Simulation summary

the reaction Ru(chd)* + O* → Ru* + cyclo[CH(O)CH2CH2CHCHCH]* on Ru(0001), chd: 1,3-cyclohexadiene
functional: harmonic transition-state theory on r2SCAN+rVV10//rev-vdW-DF2
remark: the same calculation in rev-vdW-DF2 missed its lab check on barriers
log₁₀(k1/s⁻¹), forward step, per site with θ = 1 for each adsorbed reactant, T = 200 °C: -11.5
log₁₀(k1/s⁻¹), forward step, per site with θ = 1 for each adsorbed reactant, T = 300 °C: -7.4
log₁₀(k1/s⁻¹), forward step, per site with θ = 1 for each adsorbed reactant, T = 400 °C: -4.6
log10 of the reverse rate coefficient in s⁻¹ per surface site at 300 °C, for unit coverages of the reacting species: 0.1

HCOOH* dissociation into HCO* and OH* on Cl-precovered Mo(110) (8.9 Cl/nm²), 1.12 nm² cell
functional: harmonic transition-state theory on optB88-vdW//rev-vdW-DF2
remark: the same calculation in rev-vdW-DF2 missed its lab check on clean surfaces' barriers; the layer rearranges into a higher form than its reference, and a lower one may exist
log10 of the forward rate constant in s⁻¹ at 200 °C: -0.4
log10 of the forward rate constant in s⁻¹ at 300 °C: 1.4
log10 of the forward rate constant in s⁻¹ at 400 °C: 2.6
log10 of the reverse rate coefficient in s⁻¹ per surface site at 300 °C, for unit coverages of the reacting species: -0.9
log10 of the reactive uptake coefficient at 300 °C, excluding site blocking by the layer: -11.3